Calculated properties

formula & space group & case & functional & remark & result \\
\hline
Ru2MnAl & Fm-3m & (111) surface plane, terminated by Mn over Ru and, on the other side, terminated by Ru over Al & r2SCAN meta-GGA & - & average surface energy 3.03 J/m^2; mean direction-averaged surface stress (tensile positive) 1.0 N/m \\
Y3BiO7 & P-1 & point defect Bi_i & r2SCAN with HSE06 band edges & further charges may be stable & trap level Et − Ev (3+/+) 1.35 eV; trap depth Ec − Et (3+/+) 1.70 eV \\